Simulation summary

Sc$_{8}$Se (space group P-62m, no. 189), neutral scandium interstitial (Sc$_\text{i}$), 27-atom supercell, Se-rich conditions by HSE06 (remark: doubtful: it includes the strain energy of another functional's geometry) => formation enthalpy 3.64 eV